Calculated properties

| crystal | symmetry | method | remark | result |
|---|---|---|---|---|
| AgPt$_2$S$_3$ | P$\bar{3}$m1 | SOGGA | - | elastic tensor component C$_{44}$ 19.84 GPa; maximum phonon frequency at Γ (simulation cell) 362.3 cm⁻¹; Poisson's ratio (Voigt–Reuss–Hill average) 0.351; polycrystalline longitudinal sound velocity 3.512 km s⁻¹; v$_t$ (polycrystal) 1.682 km s⁻¹; elastic-constant Debye temperature T$_D$ 216.4 K |
| CuPt$_5$Co$_4$ | P4/mmm | EAM (force field) | - | elastic tensor component C$_{44}$ 94.20 GPa; Poisson's ratio (Voigt–Reuss–Hill average) 0.371 |
| NbZr$_2$HfN$_4$ | P4/mmm | PET-OMat-S (machine-learned potential) | - | elastic tensor component C$_{44}$ 86.81 GPa; Poisson's ratio (Voigt–Reuss–Hill average) 0.286; polycrystalline longitudinal sound velocity 6.833 km s⁻¹; v$_t$ (polycrystal) 3.744 km s⁻¹; elastic-constant Debye temperature T$_D$ 546.3 K |
| CuWTa$_2$ | P4/mmm | EAM (force field) | doubtful: it relaxed to a cell whose proportions differ from the given one's by over 8% | elastic tensor component C$_{44}$ 96.94 GPa; Poisson's ratio (Voigt–Reuss–Hill average) 0.309; polycrystalline longitudinal sound velocity 4.045 km s⁻¹; v$_t$ (polycrystal) 2.125 km s⁻¹; elastic-constant Debye temperature T$_D$ 281.5 K |
| MgLa2Co2 | P4/mbm | PET-OMat-S (machine-learned potential) | - | elastic tensor component C$_{44}$ 27.45 GPa; Poisson's ratio (Voigt–Reuss–Hill average) 0.295; polycrystalline longitudinal sound velocity 3.604 km s⁻¹; v$_t$ (polycrystal) 1.943 km s⁻¹; elastic-constant Debye temperature T$_D$ 228.7 K |
| SnAu$_8$ | I4/mmm | PET-OMat-S (machine-learned potential) | - | elastic tensor component C$_{44}$ 4.76 GPa; Poisson's ratio (Voigt–Reuss–Hill average) 0.474; polycrystalline longitudinal sound velocity 2.720 km s⁻¹; v$_t$ (polycrystal) 0.608 km s⁻¹; elastic-constant Debye temperature T$_D$ 78.06 K |
| CuPd$_8$ | I4/mmm | EAM (force field) | - | elastic tensor component C$_{44}$ 74.12 GPa; Poisson's ratio (Voigt–Reuss–Hill average) 0.377; polycrystalline longitudinal sound velocity 4.692 km s⁻¹; v$_t$ (polycrystal) 2.087 km s⁻¹; elastic-constant Debye temperature T$_D$ 287.8 K |
| Sn$_2$Zn$_2$Ca | Fmmm | MACE-MPA-0 (machine-learned potential) | - | elastic tensor component C$_{44}$ 16.78 GPa; Poisson's ratio (Voigt–Reuss–Hill average) 0.366; polycrystalline longitudinal sound velocity 3.482 km s⁻¹; v$_t$ (polycrystal) 1.603 km s⁻¹; elastic-constant Debye temperature T$_D$ 186.4 K |
| CoNi4Si10 | I4/m | SevenNet-l3i5 (machine-learned potential) | - | elastic tensor component C$_{44}$ 32.89 GPa; Poisson's ratio (Voigt–Reuss–Hill average) 0.431; polycrystalline longitudinal sound velocity 6.390 km s⁻¹; v$_t$ (polycrystal) 2.228 km s⁻¹; elastic-constant Debye temperature T$_D$ 319.1 K |
| Sn$_2$Pb$_2$Te$_3$S | P4/mmm | SevenNet-0 (machine-learned potential) | - | elastic tensor component C$_{44}$ 13.48 GPa; maximum phonon frequency at Γ (simulation cell) 87.94 cm⁻¹; Poisson's ratio (Voigt–Reuss–Hill average) 0.293; polycrystalline longitudinal sound velocity 3.333 km s⁻¹; v$_t$ (polycrystal) 1.805 km s⁻¹; elastic-constant Debye temperature T$_D$ 187.9 K |
| Cu$_4$Ag$_5$ | P$\bar{3}$m1 | SevenNet-0 (machine-learned potential) | - | elastic tensor component C$_{44}$ 21.98 GPa; Poisson's ratio (Voigt–Reuss–Hill average) 0.386; polycrystalline longitudinal sound velocity 3.833 km s⁻¹; v$_t$ (polycrystal) 1.654 km s⁻¹; elastic-constant Debye temperature T$_D$ 222.8 K |
| ZnSnO$_3$ (zinc metastannate) | R$\bar{3}$c | MACE-MPA-0 (machine-learned potential) | - | elastic tensor component C$_{44}$ 77.39 GPa; maximum phonon frequency at Γ (simulation cell) 663.0 cm⁻¹; Poisson's ratio (Voigt–Reuss–Hill average) 0.296; polycrystalline longitudinal sound velocity 6.477 km s⁻¹; v$_t$ (polycrystal) 3.485 km s⁻¹; elastic-constant Debye temperature T$_D$ 507.4 K |